{"compound": "Zr₃GeN", "space_group": "Cmcm", "system": "(130) facet, top layer Ge, then Zr", "method": "r2SCAN meta-GGA", "surface energy σ [J m⁻²]": 1.62}
{"compound": "BaCu₂GeS₄", "space_group": "P3₁21", "system": "(10-12) facet, top layer CuS₂, then Ge", "method": "r2SCAN meta-GGA", "surface energy σ [J m⁻²]": 0.53}
{"compound": "TaH2", "space_group": "Fm-3m", "system": "(110) surface, ending in TaH2 over TaH2", "method": "r2SCAN meta-GGA", "surface energy σ [J m⁻²]": 1.67}
{"compound": "potassium copper sulfide (KCu₄S₃)", "space_group": "P4/mmm", "system": "(100) facet, top layer a half layer of Cu₂S₂, then KCu₂S", "method": "r2SCAN meta-GGA", "surface energy σ [J m⁻²]": 0.45}
{"compound": "Cs2WS4", "space_group": "Pnma", "system": "(100) surface, ending in CsS over CsS2", "method": "r2SCAN+rVV10", "surface energy σ [J m⁻²]": 0.26}
{"compound": "LaMgGa", "space_group": "P-62m", "system": "(10-10) surface, ending in La over Ga", "method": "r2SCAN meta-GGA", "surface energy σ [J m⁻²]": 1.12}
{"compound": "Hf3Al4C6", "space_group": "R-3m", "system": "(0001) surface, ending in Al over C", "method": "r2SCAN meta-GGA", "surface energy σ [J m⁻²]": 1.17}
{"compound": "neodymium iron silicide (NdFe₂Si₂)", "space_group": "I4/mmm", "system": "(101) facet, top layer a half layer of Nd, then Fe", "method": "r2SCAN meta-GGA", "surface energy σ [J m⁻²]": 1.81}
{"compound": "Ca-Rh-In compound CaRhIn₄", "space_group": "Pmma", "system": "(001) facet, top layer Ca, then 2 In", "method": "r2SCAN meta-GGA", "surface energy σ [J m⁻²]": 0.86}
{"compound": "W3Mo", "space_group": "P2/m", "system": "(011) surface, ending in half a plane of Mo over W", "method": "r2SCAN meta-GGA", "surface energy σ [J m⁻²]": 3.62}
{"compound": "CaAgPO₄", "space_group": "Cmcm", "system": "(001) facet, top layer a half layer of Ca, then O", "method": "r2SCAN meta-GGA", "surface energy σ [J m⁻²]": 0.85}
{"compound": "high-temperature monoclinic BiPO₄", "system": "(010) facet, top layer O, then BiPO₂", "method": "r2SCAN meta-GGA", "surface energy σ [J m⁻²]": 0.45}
{"compound": "scandium rhodium carbide (ScRh₃C)", "space_group": "Pm-3m", "system": "(110) facet, top layer a half layer of Rh, then ScRhC", "method": "r2SCAN meta-GGA", "surface energy σ [J m⁻²]": 2.12}
{"compound": "Al₂(HPO₃)₃", "space_group": "P6₃/m", "system": "(10-11) facet, top layer H, then O and AlPO", "method": "r2SCAN meta-GGA", "surface energy σ [J m⁻²]": 0.33}
{"compound": "indium niobium sulfide (InNbS₂)", "space_group": "P-6m2", "system": "(0001) facet, top layer a half layer of In, then S", "method": "r2SCAN meta-GGA", "surface energy σ [J m⁻²]": 0.24}
{"compound": "titanium chromium arsenide (TiCrAs)", "space_group": "P-62m", "system": "(10-10) facet, top layer Ti, then As", "method": "r2SCAN meta-GGA", "surface energy σ [J m⁻²]": 1.75}
{"compound": "KNdGeS₄", "space_group": "P2₁", "system": "(10-1) facet, top layer Nd, then S", "method": "r2SCAN+rVV10", "surface energy σ [J m⁻²]": 0.50}
{"compound": "magnesium iron chromium oxide (MgFeCrO₄)", "space_group": "Imma", "system": "(110) facet, top layer a half layer of Mg, then 2 O", "method": "r2SCAN+U", "surface energy σ [J m⁻²]": 1.48}
{"compound": "Cu4Ge", "space_group": "I4/m", "system": "(101) surface, ending in Cu over Cu and Ge", "method": "r2SCAN meta-GGA", "surface energy σ [J m⁻²]": 1.43}
{"compound": "BaNi₂(AsO₄)₂", "space_group": "R-3", "system": "(01-15) facet, top layer O, then O", "method": "r2SCAN+U", "surface energy σ [J m⁻²]": 0.82}
{"compound": "yttrium molybdenum oxide (Y₂MoO₆)", "space_group": "C2/c", "system": "(100) facet, top layer O, then O and Y", "method": "r2SCAN meta-GGA", "surface energy σ [J m⁻²]": 1.06}
{"compound": "tantalum rhodium sulfide (Ta₂RhS₆)", "space_group": "C2/m", "system": "(20-1) facet, top layer S, then 2 S", "method": "r2SCAN+rVV10", "surface energy σ [J m⁻²]": 0.20}
{"compound": "Ta-Pd compound TaPd", "space_group": "P4/nmm", "system": "(100) facet, top layer TaPd, then TaPd", "method": "r2SCAN meta-GGA", "surface energy σ [J m⁻²]": 2.70}
{"compound": "strontium yttrium aluminum oxide (Sr₆Y₂Al₄O₁₅)", "space_group": "C2", "system": "(001) facet, top layer a half layer of Sr, then O", "method": "r2SCAN meta-GGA", "surface energy σ [J m⁻²]": 1.27}